Calculated properties

At the r2SCAN+rVV10 level, monoclinic Gd2SCl4 (space group C2/c) shows a density of 4.95 g/cm³, an energy above competing phases of -1 meV/atom and a cohesive energy of 5.04 eV/atom.
According to DFT (r2SCAN), cubic MgCo (space group Fd-3m) has a density of 4.54 g/cm³, an energy above competing phases of 42 meV/atom, a cohesive energy of 3.18 eV/atom and a states at Fermi level of 0.75 per eV per atom.
At the DFT (r2SCAN) level, CaBeSi2Sb4 (space group I-4) shows a density of 4.15 g/cm³, an energy above competing phases of 288 meV/atom and a cohesive energy of 3.16 eV/atom.
At the DFT (r2SCAN) level, ScNiGa2 (space group Cmcm) shows a density of 6.60 g/cm³, an energy above competing phases of -44 meV/atom, a cohesive energy of 4.28 eV/atom and a states at Fermi level of 0.37 per eV per atom.
At the DFT (r2SCAN) level, TiW3 (space group Fm-3m) shows a density of 15.77 g/cm³, an energy above competing phases of 35 meV/atom, a cohesive energy of 7.19 eV/atom and a states at Fermi level of 0.78 per eV per atom.
According to DFT (r2SCAN), tetragonal RbMg4Sn3 (space group P4/mmm) has a density of 3.92 g/cm³, an energy above competing phases of 23 meV/atom, a cohesive energy of 2.44 eV/atom and a states at Fermi level of 0.28 per eV per atom.
At the HSE06+D3 level, tetragonal TmAgS2 (space group I41md) shows a density of 6.97 g/cm³ and an energy above competing phases of 14 meV/atom.
At the r2SCAN+rVV10 level, Ti3TlBi5 (space group P6/mmm) shows a density of 9.10 g/cm³, an energy above competing phases of 32 meV/atom, a cohesive energy of 3.49 eV/atom and a states at Fermi level of 0.59 per eV per atom.
According to DFT (r2SCAN), tetragonal Fe5Ga2Si (space group I4/mmm) has a density of 7.58 g/cm³, an energy above competing phases of 46 meV/atom, a cohesive energy of 4.33 eV/atom and a states at Fermi level of 0.54 per eV per atom.
According to DFT (r2SCAN), GdZnGe (space group P63/mmc) has a density of 7.94 g/cm³, an energy above competing phases of -68 meV/atom, a cohesive energy of 3.87 eV/atom and a states at Fermi level of 0.18 per eV per atom.
According to DFT (r2SCAN), orthorhombic Mn5Os3 (space group Cmmm) has a density of 13.04 g/cm³, an energy above competing phases of 46 meV/atom, a cohesive energy of 5.14 eV/atom and a states at Fermi level of 0.56 per eV per atom.
At the DFT (r2SCAN) level, B1 magnesium monoxide shows a density of 3.60 g/cm³ and a cohesive energy of 5.25 eV/atom. When it is measured, the density is 3.6 g/cm³ (periclase, specific gravity) and the cohesive energy is 1000 kJ/mol (enthalpy of atomization).
At the DFT (r2SCAN) level, orthorhombic Ag2SiS3 (space group Cmc21) shows a density of 4.42 g/cm³, an energy above competing phases of 12 meV/atom and a cohesive energy of 3.67 eV/atom. In experiments on Ag2SiS3 (monoclinic, P21/c), the density is 4.3988 g/cm³ (calculated from X-ray cell).
According to DFT (r2SCAN), orthorhombic Ti4SiN2 (space group Cmcm) has a density of 4.86 g/cm³, an energy above competing phases of 49 meV/atom, a cohesive energy of 6.14 eV/atom and a states at Fermi level of 0.51 per eV per atom.
At the r2SCAN+rVV10 level, tetragonal LiSiBO4 (space group I-4) shows a density of 2.80 g/cm³, an energy above competing phases of -11 meV/atom and a cohesive energy of 6.26 eV/atom.
At the DFT (r2SCAN) level, Sc3RhO6 (space group R-3) shows a density of 4.77 g/cm³, an energy above competing phases of 5 meV/atom and a cohesive energy of 6.57 eV/atom.